Within MACE-MPA-0 (machine-learned potential), Al5 Cu1 Mo1 W1 (space group P4/mmm, #123) is found to have a formation energy of -0.20 eV atom⁻¹.

Within DFT-PBE, C1 Ta1 Ti1 (space group R3m, #160) is found to have a formation energy of -0.63 eV atom⁻¹.

C2 Mo1 W1 (space group R-3m, #166) was studied in DFT (LDA) (remark: doubtful: it includes the strain energy of another functional's geometry), where its formation energy equals 0.13 eV atom⁻¹.

Ru4 Sc3 Ti1 (space group Im-3m, #229) was studied in PET-OMAD-S (machine-learned potential), where its formation energy equals -0.56 eV atom⁻¹.

Within TPSS, Os2 Ru1 Ti3 (space group P-3m1, #164) is found to have a formation energy of -0.75 eV atom⁻¹.

Nb1 Si4 Ta1 (space group P4/mmm, #123) was studied in optB88-vdW (remark: doubtful: it includes the strain energy of another functional's geometry), where its formation energy equals -0.29 eV atom⁻¹.

Within DFT-PBEsol, C2 Hf2 N1 Ta1 (space group P-3m1, #164) is found to have a formation energy of -1.25 eV atom⁻¹.

Ge1 Si1 W1 (space group I4mm, #107) was studied in DFT (r2SCAN), where its formation energy equals -0.06 eV atom⁻¹.

Ge1 Ir2 Si1 (space group Fm-3m, #225) was studied in DFT-PBEsol, where its formation energy equals -0.13 eV atom⁻¹.

Within PBE+D3, Mg1 Se2 Zn1 (space group Cm, #8) is found to have a formation energy of -0.95 eV atom⁻¹.

Within DFT-PBE, Mg3CdTe4 (space group Cm) is found to have a formation energy of -0.77 eV atom⁻¹.

Within DFT (LDA), Li3 Na5 Te4 (space group P-43m, #215) is found to have a formation energy of -0.94 eV atom⁻¹.

Measurements on LaC2 (I4/mmm) find a formation enthalpy of -17 kcal/mol (298 K). Within DFT (LDA), CaC2-type LaC2 is found to have a formation energy of -0.04 eV atom⁻¹.

Nb2 Ru3 Ti1 (space group P4/mmm, #123) was studied in DFT (r2SCAN), where its formation energy equals -0.44 eV atom⁻¹.

Within DFT (r2SCAN), TaTiNbN3 (space group I4mm) is found to have a formation energy of -1.36 eV atom⁻¹.

C1 Si1 Ta1 W1 (space group P3m1, #156) was studied in WC, where its formation energy equals -0.19 eV atom⁻¹.

Cd3Se2Te (space group P-3m1) was studied in DFT-PBEsol, where its formation energy equals -0.39 eV atom⁻¹.

Within DFT (r2SCAN), ZrWTi2Si4 (space group I-4m2) is found to have a formation energy of -0.24 eV atom⁻¹.

As measured, TiAl3 (I4/mmm) has a formation enthalpy of -34 kcal/mol. Within DFT-PBEsol, D022 TiAl3 (space group I4/mmm, #139) is found to have a formation energy of -0.41 eV atom⁻¹.

Within DFT-PBE, Ag1 Mo3 (space group Cmmm, #65) is found to have a formation energy of 0.24 eV atom⁻¹.

C2 Ta1 Ti1 (space group P4/mmm, #123) was studied in DFT-PBEsol, where its formation energy equals -0.87 eV atom⁻¹.

C2 N1 Ru1 Ti2 (space group P-3m1, #164) was studied in DFT (r2SCAN), where its formation energy equals -0.74 eV atom⁻¹.

Within revPBE, Al5 Cu1 Ta1 W1 (space group P4/mmm, #123) (remark: doubtful: it includes the strain energy of another functional's geometry) is found to have a formation energy of -0.14 eV atom⁻¹.

Within PET-OMAD-S (machine-learned potential), As1 Be1 Li1 (space group P4/nmm, #129) is found to have a formation energy of -0.50 eV atom⁻¹.

Within MACE-MPA-0 (machine-learned potential), N4 Nb1 Ti3 (space group Cmmm, #65) is found to have a formation energy of -1.58 eV atom⁻¹.

La1 Sn6 Y1 (space group Fm-3m, #225) was studied in DFT (LDA), where its formation energy equals -0.57 eV atom⁻¹.

Experimentally, GeTe (R3m) has a formation enthalpy of -33.5 kJ/mol. alpha-GeTe (space group R3m) was studied in DFT (r2SCAN), where its formation energy equals -0.03 eV atom⁻¹.

Within DFT (r2SCAN), Cu2 Li1 P2 (space group I4/mmm, #139) is found to have a formation energy of -0.39 eV atom⁻¹.

Within DFT (r2SCAN), HfSiC2 (space group R3m) (remark: doubtful) is found to have a formation energy of -0.17 eV atom⁻¹.

YGaN2 (space group P3m1) was studied in DFT (LDA), where its formation energy equals -1.10 eV atom⁻¹.

Within DFT-PBEsol, Al1 As1 In1 P3 (space group P3m1, #156) is found to have a formation energy of -0.09 eV atom⁻¹.

Al2 Ta1 Ti1 (space group P4/mmm, #123) was studied in DFT-PBEsol, where its formation energy equals -0.32 eV atom⁻¹.